We ran ωB97M-V/SMD//B3LYP-D4 on aqueous-phase Si–H bond scission by H2O with NH₃ assistance in the Si model cluster Si(SiH₃)₂F-H (with 3 extra explicit water molecules and 1 M etchant, via an associative route) (remark: this method missed its lab check) and found that its relative electronic energy of the pre-reactive complex (separated reactants set to zero) is -39.7 kJ/mol, its TS1 electronic energy relative to infinitely separated reactants (Si-O bond forming, H transferring) is -29.6 kJ/mol, its ΔE_elec of the intermediate (adduct) vs. separated reactants is -53.5 kJ/mol, its electronic energy of the second transition state (Si–H bond breaking with hydrogen transfer) with respect to the isolated reactants is 0.4 kJ/mol and its relative electronic energy of the product complex (separated reactants set to zero) is -97.0 kJ/mol.
When the hydrolysis of the Si-Si bond in SiF₃-SiH(SiH₃)₂ (a cluster model of silicon) in aqueous solution (3 additional explicit water molecules, pure water, associative mechanism) is calculated with ωB97M-V/SMD//B3LYP-D4 (remark: this method missed its lab check), the electronic energy of INT3 (adduct) relative to the separated reactants is -45.2 kJ/mol, the electronic energy of the fourth transition state relative to the separated reactants (Si-Si breaks and 2 H transfers) is 28.9 kJ/mol and the relative electronic energy of the product complex (separated reactants set to zero) is -133.3 kJ/mol.
We ran HSE06 on a Mg–Ge defect pair (Mg_Si–Ge_Si) in alpha-quartz SiO₂ (charge -1, spin 1/2, about C1 symmetry, nucleus: Mg with 4 O at 1.83 to 1.97 Å, part of the defect, 1.97 Å from the atom with the most spin) (remark: HSE06, which gave the structure, may spread the hole too far; the isotropic part lacks core polarization) and found that its ²⁵Mg Fermi contact term a_iso is 3.72 MHz and its axial component b of the ²⁵Mg hyperfine tensor (A∥ = A_iso + 2b) is 0.13 MHz.
We ran optB88-vdW//rev-vdW-DF2 on the reaction Ru(PhEt)(chd)* → Ru(chd)* + PhEt* on Ru(10-15) precovered with 5.9 O per nm² (1.69 nm² cell, PhEt: ethylbenzene, chd: 1,3-cyclohexadiene) (remark: the same calculation in rev-vdW-DF2 missed its lab check on clean surfaces' barriers; the layer rearranges into a higher form than its reference, and a lower one may exist; the search may have missed a lower arrangement of the layer; the top lies below the separated reactants or products) and found that its energy of the activated complex relative to the reactant in the gas phase is -3.43 eV.
When an In atom (bonded to 6 O; 2.72 Å from the defect) at interstitial H (charge -1; as a hydroxyl; nearest metals In at 2.5 Å, In at 2.7 Å, In at 2.9 Å, In at 2.9 Å and In at 3.1 Å) in amorphous-phase In₂O₃ is calculated with r2SCAN (remark: such values missed their lab check, which had only other elements; a learned potential made the glass; the structure isn't a minimum in HSE06; it may ionize in a larger cell; metals trap two of the electrons, and in HSE06 such forms are almost never as stable as charge +1), the C_Q(¹¹⁵In) is -209 MHz and the asymmetry parameter η of the electric field gradient tensor is 0.61.
We ran r2SCAN+rVV10 on a surface Hf atom (bonded to 6 O, and to N of the adsorbate; 1.4 Å below the adsorbate-free surface's top heavy atom) beside intact adsorbed Ta(NMe2)5 on a-HfO₂ functionalized with OH at 6.7 groups/nm² (surface concentration Γ = 0.84 nm⁻²) (remark: one small patch, and a learned potential made the glass; a bond of the surface opens) and found that its shortest Hf-O bond distance is 2.05 Å, its max. Hf-O bond distance is 2.27 Å and its Hf(surface)-N(adsorbate) bond distance is 2.41 Å.
We ran PBEsol on a single Ti adatom on Al(111) under 3% of biaxial tension (remark: the same calculation in r2SCAN+rVV10 missed its lab check on metal adatoms) and found that its E_ads (vs. isolated atom, negative = bound) is -3.791 eV.
When adsorbed CO on Ge(111):H with every surface Ge site bearing one H (associative (non-dissociative) adsorption at 0.80 nm⁻²) is calculated with r2SCAN+rVV10, the minimum nonbonded C(ads)···H(surf) distance is 2.90 Å and the largest change in C–O bond distance upon adsorption is 0.000 Å.
We ran LAK ΔSCF on r2SCAN geometries on an In atom (with a share of the trapped electrons; neighbours O at 2.14, 2.23, 2.23 and 2.32 Å; nearest metal In at 2.97 Å; 1.98 Å from the defect) at an O vacancy holding one H (charge -1; as H on metal; the missing O was bonded to 3 In and 1 Zn; nearest metals In at 1.6 Å, In at 2.0 Å, Zn at 2.1 Å, In at 2.7 Å and In at 3.4 Å) in amorphous mixed oxide of indium, gallium and zinc in the atomic proportions 5:1:3 (remark: not checked against measurements; a learned potential made the glass; it may ionize in a larger cell; metals trap two of the electrons, and in HSE06 such forms are almost never as stable as charge +1; without the cell's charged background, about 0.2 eV higher per unit of positive charge) and found that its In 3d core-level binding energy shift relative to the In average in the defect-free film is -0.05 eV.
We ran LDA on Ruddlesden-Popper Sr5Ti4O13 with 2 Sn for Ti in 2 formula units (lowest arrangement found, stress-free, space group Cc, the ideal Ruddlesden-Popper cell's axes a ≤ b) (remark: not checked against measurements; functionals disagree on whether it's polar; includes local shifts around the defects) and found that its average a-axis polar displacement of titanium atoms is 0.009 Å, its mean Ti polar displacement ⟨ub⟩ is 0.009 Å and its average polar displacement of Ti along c is 0.009 Å.
We ran HSE06 on r2SCAN+rVV10 geometries on Hf-doped wurtzite AlN with Hf on 6.25% of cation sites and charge-compensating vacancies on 2.08% of cation sites (uniform switching path through layered-hexagonal, (0001) film, ε_biax = +2%, one quasirandom Al₄₄Hf₃N₄₈ cell) (remark: not checked against measurements) and found that its energy barrier to polarisation reversal, ΔEb is 223.1 meV per formula unit.
We ran r2SCAN on an O atom (bonded to 1 In and 2 Ga; 3.53 Å from the defect) at an O vacancy holding one H (charge -1; as H on metal; the missing O was bonded to 1 In, 1 Ga and 2 Zn; nearest metals Zn at 1.9 Å, Zn at 2.0 Å, Ga at 2.0 Å, In at 2.2 Å and Zn at 2.8 Å) in amorphous mixed oxide of indium, gallium and zinc in the atomic proportions 1:3:6 (remark: not checked against measurements; a learned potential made the glass; it may ionize in a larger cell; metals trap two of the electrons, and in HSE06 such forms are almost never as stable as charge +1; without the cell's charged background, about 0.2 eV higher per unit of positive charge; with the core hole its sign may differ) and found that its initial-state contribution to the O 1s binding energy shift from the average over O atoms in the defect-free film is -0.10 eV and its O 1s binding energy shift in the initial-state approximation, relative to the same atom without the defect is -0.32 eV.
We ran r2SCAN+rVV10 on the band of the rock of CH3 bonded to C (mixed with the N-C stretch of CH3 bonded to N; the higher in wavenumber of 2 such; one mode per cell) at the reacting site after the step Si-H* + Hf(NEtMe)4 → Si-Hf(NEtMe)3* + HNEtMe on Si(100)-(2×1), with one H on each dimer atom (1.2 nm² cell) (remark: not checked against measurements; the product may have lower forms) and found that its surface-normal component of the infrared intensity per cell is 1.8 km/mol.
We ran optB88-vdW//rev-vdW-DF2 on H elimination from adsorbed Rh(hfac)(CO)₂, Rh(hfac)(CO)₂* → Rh(CF₃C(O)CC(CF₃)O)(CO)₂* + H*, on Rh(111) at an Al precoverage of 11.4 nm⁻² (1.57 nm² cell, hfac: hexafluoroacetylacetonate) (remark: the same calculation in rev-vdW-DF2 missed its lab check on clean surfaces' barriers; the layer has a lower arrangement that the search missed; the surface itself rearranges; the layer rearranges into a higher form than its reference, and a lower one may exist; the search may have missed a lower arrangement of the layer) and found that its energy of the activated complex relative to the reactant in the gas phase is -3.28 eV.
When a Sr–Mg defect pair (Sr_Hf–Mg_Hf) in ordered Hf₀.₅Zr₀.₅O₂ (space group Pc) (polar orthorhombic phase, Hf and Zr in alternate (001) planes, charge -1, spin 1/2, about C1 symmetry, nucleus: Zr with 7 O at 2.04 to 2.50 Å, 3.46 Å from the atom with the most spin) is calculated with DD-PBE0 on HSE06 geometries (remark: this charge is never the stable one; the isotropic part is numerically unsure by about 3 MHz; the isotropic part lacks core polarization), the a_iso(⁹¹Zr) is 4.87 MHz.
We ran r2SCAN+rVV10 on a single tungsten adatom on Ta(110) whose surface layer is a quarter Ge (remark: this method missed its lab check on metal adatoms; the adatom is metastable, as it's lower once it enters or rearranges the surface; the clean slab's structure differs between functionals; the added element's arrangement is assumed) and found that its E_ads (vs. isolated atom, negative = bound) is -6.531 eV.